We ran r2SCAN with semicore states on a Zn atom (bonded to 4 O at 1.95 to 2.07 Å) in non-crystalline InGaZnO4 formed by cooling at 270 kelvin per picosecond (defect-free quenched configuration #5) (remark: such values missed their lab check; a learned potential made the glass) and found that its ⁶⁷Zn quadrupolar coupling constant C_Q is 21.0 MHz.